DFT results

[DFT-LDA] HfTe2 (hafnium(IV) telluride), neutral Te on the Hf site in a sheet, calculated in a cell of 36 atoms: work function Φ = 4.89 eV
[PBE+D3(BJ)] orthorhombic argentic fluoride, nanosheet, 2L: average nearest-neighbor distance = 2.085 Å, thickness between the outermost atoms = 4.553 Å, mean interlayer distance = 3.059 Å